| Formula | Case | Method | Remark | Result |
|---|---|---|---|---|
| bare silicon (001) surface with a 2×1 reconstruction | band of the Ge-H stretch of GeH2 bonded to Ge (the lower in wavenumber of 2 such; one mode per cell) at the reacting site after the step Ge2H6(g) → Ge2H5* + H* (at the two atoms of one dimer (bare Si and bare Ge)), 2.4 nm² cell | r2SCAN+rVV10 | the product may have lower forms | mean length of the stretching bonds 1.533 Å; Cartesian force constant between the bond's two atoms (along the bond) 15.6 eV/Å² |
| α-cristobalite SiO2(101) slab bearing 4.9 single silanols (≡Si-OH) per square nanometer of surface | band of the O-H stretch of weakly hydrogen-bonded OH bonded to In and Si (one mode per cell) at the reacting site after the step O-SiMe3* + InMe3 → O-InMe2* + SiMe4 (earlier: SiMe3(NMe2) binds at O-H and loses NMe2 as HNMe2), 1.6 nm² cell | r2SCAN+rVV10 | the product may have lower forms | mean length of the stretching bonds 0.973 Å; Cartesian force constant between the bond's two atoms (along the bond) 44.9 eV/Å²; hydrogen-bond length from H to O 2.22 Å |
| pristine Mo(110) slab | band of the W-F stretch of F bonded to W (one mode per cell) at the reacting site before the step WF5* → WF4* + F* (earlier: WF6 dissociates at its bond to F), 1.1 nm² cell | rev-vdW-DF2 | - | mean length of the stretching bonds 1.924 Å |
| amorphous InGaZnO4 with a surface OH density of 6.9 nm⁻² | band of the symmetric Si-O stretch of O bonded to C and Si (mixed with the O-C stretch of CH2 bonded to C and O; Ga-O stretch of O bonded to Ga and Si; one mode per cell) at the reacting site after the step O-H* + Si(OEt)4 → O-Si(OEt)3* + EtOH, 1.2 nm² cell | r2SCAN+rVV10 | one small patch, and a learned potential made the glass; the product may have lower forms | mean length of the stretching bonds 1.635 Å; Cartesian force constant between the bond's two atoms (along the bond) 24.0 eV/Å²; share of the named motion in the band 44 % |
| hydroxylated m-HfO2(-111) with 2.3 terminal and 2.3 bridging OH groups per nm² | band of the O-H stretch of OH bonded to Hf (one mode per cell) at the reacting site before the step O-H* + GaEt3 → O-GaEt2* + C2H6, 1.3 nm² cell | GGA-PBEsol | - | mean length of the stretching bonds 0.972 Å |
| pristine Rh(111) slab | band of the antisymmetric C-H stretch of CH3 bonded to two Rh (one mode per cell) at the reacting site after the step AlMe3 → AlMe2* + Me*, 1.0 nm² cell | rev-vdW-DF2 | the product may have lower forms | mean length of the stretching bonds 1.104 Å |
| bare GaAs(110) | band of the symmetric Mo-O stretch of O bonded to Ga and Mo (one mode per cell) at the reacting site after the step MoO2Cl2 → MoO2Cl* + Cl*, 1.4 nm² cell | r2SCAN+rVV10 | the product may have lower forms | mean length of the stretching bonds 1.729 Å; Cartesian force constant between the bond's two atoms (along the bond) 37.0 eV/Å² |
| pristine Al(111) slab | band of the C-O stretch of CO bonded to Al (mixed with the C-O stretch of CO bonded to Mo; one mode per cell) at the reacting site after the step Mo(CO)6 → Mo(CO)5* + CO*, 1.1 nm² cell | r2SCAN+rVV10 | the product may have lower forms | mean length of the stretching bonds 1.143 Å; Cartesian force constant between the bond's two atoms (along the bond) 103.9 eV/Å²; share of the named motion in the band 70 % |
| (10-10) surface of β-Si3N4 bearing 4.5 NH2 and 4.5 NH per square nanometer | band of the symmetric N-H stretch of hydrogen-bonded NH2 bonded to Si (one mode per cell) at the reacting site after the step N-H* + HfCl4 → N-HfCl3* + HCl, 1.3 nm² cell | r2SCAN+rVV10 | the product may have lower forms | mean length of the stretching bonds 1.015 Å; Cartesian force constant between the bond's two atoms (along the bond) 40.2 eV/Å²; hydrogen-bond length from H to N 2.19 Å |
| pristine β-Ga2O3(010) | band of the Hf-O stretch of O bonded to Ga and Hf (mixed with the Ga-O stretch of O bonded to Ga and Hf; one mode per cell) at the reacting site after the step HfCl4 → HfCl3* + Cl*, 1.4 nm² cell | GGA-PBEsol | other bonds also changed, which the equation doesn't show; the product may have lower forms | mean length of the stretching bonds 1.875 Å |
| OH-terminated α-Al2O3(0001) with 15.3 bridging OH nm⁻² | band of the Hf-O stretch of OH bonded to Hf (mixed with the motion of the slab's own bonds; 3 modes per cell) at the reacting site before the step O-H* + O-Hf(OH)3* → (O)2Hf(OH)2* + H2O (earlier: HfCl4 binds at O-H and loses Cl as HCl, then H2O replaces the grafted group's Cl with OH, releasing HCl (three times)), 1.4 nm² cell | GGA-PBEsol | - | mean length of the stretching bonds 2.000 Å |
| Si0.5Ge0.5(100) dimer row with OH on Si and H on Ge in every dimer, alternating side to side | band of the Ge-H stretch of GeH bonded to Ge and two Si (one mode per cell) at the reacting site before the step O-H* + SiMe3(NMe2) → O-SiMe3* + HNMe2, 1.2 nm² cell | r2SCAN+rVV10 | one random arrangement of the alloy | mean length of the stretching bonds 1.545 Å; Cartesian force constant between the bond's two atoms (along the bond) 14.6 eV/Å² |
| bare Ge(100), with buckled dimers (p(2×2)) | band of the symmetric C-H stretch of CH3 bonded to N (the higher in wavenumber of 2 such; 2 modes per cell) at the reacting site after the step Hf(NEtMe)4 → Hf(NEtMe)3* + NEtMe*, 1.3 nm² cell | r2SCAN+rVV10 | the product may have lower forms | mean length of the stretching bonds 1.096 Å; Cartesian force constant between the bond's two atoms (along the bond) 28.9 eV/Å²; share of the named motion in the band 79 % |
| zinc-blende ZnS(110), with one H2S for each top Zn, a third of them split into SH and H | band of the S-H stretch of weakly hydrogen-bonded SH2 bonded to Zn (the 3rd highest in wavenumber of 4 such; one mode per cell), 1.2 nm² cell | GGA-PBEsol | - | mean length of the stretching bonds 1.397 Å |
| clean monoclinic WO3(001) surface | band of the Mo-O stretch of O bonded to Mo (one mode per cell) at the reacting site after the step MoO2Cl2 → MoO2Cl* + Cl*, 1.1 nm² cell | r2SCAN+rVV10 | the product may have lower forms | mean length of the stretching bonds 1.671 Å; Cartesian force constant between the bond's two atoms (along the bond) 52.3 eV/Å² |
| AlN(10-10) with OH and H coadsorbed one per site on all first-layer Al and N atoms respectively | band of the O-H stretch of weakly hydrogen-bonded OH bonded to Al (4 modes per cell) at the reacting site before the step O-H* + HfCl4 → O-HfCl3* + HCl, 0.9 nm² cell | rev-vdW-DF2 | - | mean length of the stretching bonds 0.976 Å |